DFT results

Calculations on a surface Al atom (bonded to 6 Ru and Al, and to O of the adsorbate; 0.1 Å above the adsorbate-free surface's top heavy atom; one of 2 alike) beside intact adsorbed Si(OEt)4 on clean RuAl(110) (coverage 1.00 per nm²) with r2SCAN ΔSCF on r2SCAN+rVV10 geometries (remark: its lab check passed, but had no case like this; its calibration, in a metal, may not carry over; at best metastable, as a reacted form is lower) yield an Al 2p3/2 core-electron binding energy (CEBE) from E_F on a scale anchored to one measured line of 72.21 eV.
Calculations on an O atom (bonded to 2 In and 2 Zn at 1.99 to 2.63 Å) in InGaZnO4 in a low-density amorphous state at 5.24 g/cm³ (defect-free, quenched sample 7) with LAK on r2SCAN geometries (remark: such values missed their lab check; a learned potential made the glass) yield a C_Q (e²qQ/h) of ¹⁷O of 2.03 MHz.